At the TM level, CoPtNi₃ [I4mm, tetragonal] (remark: doubtful: it includes the strain energy of another functional's geometry) shows a ΔE_f of 0.01 eV per atom.

At the HSE06 hybrid DFT level, ZrTi₄Co [P4/mmm, tetragonal] shows a theoretical bandgap energy of 0.00 eV.

According to SG4, Sr₅N₂S₂ [C2/m, monoclinic] has a volume per atom of 24.5 Å³ per atom.

According to HSE06 hybrid DFT, a neutral Y vacancy in YZrSb [I4/mmm, tetragonal] (periodic cell with 30 atoms) has a DOS within ~0.4 eV of E_F of 0.773 states/eV per atom.